Calculated properties

[DFT-PBEsol] forsterite (Mg2SiO4) in Pnma, at 6 GPa: static dielectric constant κ = 6.6; vs experiment: Mg2SiO4 (forsterite, orthorhombic, Pnma) at ambient pressure: static permittivity = 6.2
[DFT-PBEsol] AgBF4 in Cmcm, on the lattice of NaBF4: static dielectric constant κ = 5.7